CdAl2GeO6 (space group #164) was studied in HSE12s, where its calculated smallest direct gap equals 0.607 eV.

Within LDA, the titanium aluminum platinum phosphide TiAlPt10P2 (space group #139) is found to have a density of states within about 0.4 eV of the Fermi level of 0.442 states/eV per atom.

Within TASK, the manganese tungsten oxide Mn3WO6 (space group #148) (remark: not the ground state) is found to have a magnetic moment of 1.5 μB per atom.

PtLi8 (space group I4/mmm) was studied in PET-OMAD-S (machine-learned potential) (remark: without LO-TO splitting), where its highest zone-center phonon equals 415 cm⁻¹.

Within rVV10, BiAs5S2Te7 (space group #8) is found to have a volume of 29 Å³ per atom.

Within rev-vdW-DF2, SnPtS4 (space group P3m1) (-2% biaxial strain in the (0001) plane) is found to have a lattice constant a of 3.549 Å, a lattice constant c of 11.40 Å, a density of 5.904 g/cm³, a mean distance to the nearest neighbour of 2.476 Å, a shortest distance from Pt to its first shell of neighbours of 2.396 Å and a longest distance from Pt to its first shell of neighbours of 2.399 Å.

Within AM05, the cesium thallium fluoride Cs3TlF4 (space group #160) is found to have a hole mass (harmonic mean over directions) of 1.242 m_e.

intermetallic TaCu5 (space group #189) was studied in PET-OMat-S (machine-learned potential), where its elastic constant C44 equals 42.86 GPa, its Poisson's ratio (Hill average) equals 0.333, its longitudinal speed of sound in a polycrystal equals 4.653 km/s, its transverse speed of sound in a polycrystal equals 2.327 km/s and its elastic Debye temperature equals 331.4 K.

Within TASK, SnCl3Br (space group #31) (2 GPa) is found to have a hole mass (harmonic mean over directions) of 1.814 m_e.

Within RPA@PBEsol, the lithium nickel carbide LiNi3C (space group #221) (remark: doubtful: it includes the strain energy of another functional's geometry) is found to have a formation energy of 0.0 eV per atom.

RbKNaSb (space group P-6m2) was studied in PET-MAD-S 1.6+D3(BJ) (machine-learned potential), where its formation energy equals -0.6 eV per atom.

Within PBEsol, intermetallic Ca5Cd (space group #12) is found to have a bulk modulus of 20 GPa.

Al6SbAs5 (space group #146) was studied in r2SCAN, where its elastic constant C13 equals 32.63 GPa, its elastic constant C33 equals 153.3 GPa, its elastic constant C44 equals 33.66 GPa, its Poisson's ratio (Hill average) equals 0.258, its Vickers hardness (empirical estimate) equals 6.256 GPa and its longitudinal speed of sound in a polycrystal equals 5.771 km/s.

Within PET-OMat-S (machine-learned potential), the lead cadmium tin sulfide PbCdSn2S4 (space group #74) is found to have a volume of 25 Å³ per atom.

KB2AsO6 (space group #148) (lattice fixed to that of KB2SbO6) was studied in r2SCAN (remark: doubtful), where its hole mass (harmonic mean over directions) equals 3.265 m_e.

Within r2SCAN, intermetallic Mn4Co8ZnIn3 (space group #221) (-1% (110) biaxial strain) (remark: doubtful) is found to have a volume of 13 Å³ per atom.